HSE06 predicts that Ba2 S1 Se2 in I41md has a calculated Eg^dir of 1.58 eV.